Task: estimate the HSE06 hybrid DFT result for SnPbLa2O6 [R-3].
Answer: calculated band gap 3.39 eV